PBEsol (partly with r2SCAN force constants) + T-matrix and Boltzmann transport predicts that a Sn_C center in 4H-SiC in P63mc (4H, C(h) site, neutral defect, directionally averaged) (remark: the same calculation in r2SCAN missed its lab check; rough, as it's largely extrapolated to long waves; from a small supercell, whose images affect the defect strongly) has a κph (T = 300 K, n_def = 1 × 10²¹ cm⁻³) of 43.7 W m⁻¹ K⁻¹.